DFT results

## low-density amorphous InGaZnO4 (4.75 g/cm³), O atom (bonded to 1 In, 1 Ga and 1 Zn; to 2 In, 1 Ga and 1 Zn without the defect; 2.68 Å from the defect) at interstitial H (charge -1; as a hydroxyl; nearest metals Ga at 2.5 Å, Zn at 2.5 Å, Ga at 2.9 Å, Zn at 2.9 Å and Zn at 3.2 Å)
r2SCAN results
remark: such values missed their lab check; a learned potential made the glass; metals trap two of the electrons, and in HSE06 such forms are almost never as stable as charge +1; includes a lasting rearrangement of the glass
NQCC C_Q for ¹⁷O: 4.78 MHz
η (EFG): 0.40

## (Al, Cl) co-doped rutile TiO2 with 1 Al replacing Ti and 1 Cl replacing O in 8 formula units, lowest-energy configuration found, relaxed at zero stress, space group Cm, ideal rutile axes a ≤ b, single domain, clamped, 0 K
PBEsol results
remark: the same calculation in r2SCAN+rVV10 missed its lab check; the cell is polar, so this may be a frozen ferroelectric's response; undoped rutile TiO2 comes out much too soft
lowest eigenvalue of ε(0): 28.5
middle eigenvalue of the static dielectric tensor: 84.8
largest principal static dielectric constant: 94.0

## amorphous InGaZnO_x (In/Ga/Zn molar ratio 5/1/3), O atom (of a hydroxyl; neighbours Zn at 2.03 Å (which has 4 O), In at 2.36 Å (6 O), In at 2.39 Å (6 O); H at 0.969 Å; 0.97 Å from the defect) at interstitial H (charge +1; as a hydroxyl; nearest metals Zn at 2.4 Å, In at 2.7 Å, Ga at 2.8 Å, In at 2.8 Å and Zn at 3.0 Å)
r2SCAN ΔSCF results
remark: a learned potential made the glass; without the cell's charged background, about 0.2 eV higher per unit of positive charge
core-electron binding energy shift ΔCEBE of O 1s from the O mean in the defect-free film: 1.69 eV

## SiO2 glass, one HCl molecule, most stable site in a single supercell, center 3.35 Å from the nearest unperturbed host atom, shortest guest–host distance d(H–O) = 2.17 Å
r2SCAN+rVV10 results
remark: not checked against measurements; a learned potential made the glass
solution energy E_sol (gas-phase reference, negative = bound): -0.42 eV
solution-energy zero-point correction ΔE_ZPE: 0.04 eV